Experiment gives bulk Si3N4 (amorphous) a band gap of 5.0 eV (298 K). When the (0001) beta-Si3N4 surface (t_film = 7.3 Å) is calculated with HSE06, the computed band gap is 3.18 eV.